vdW-DF3-opt2 gives ZrSiTe$_4$ (Cmc2$_1$, no. 36) a formation energy of -0.49 eV/atom.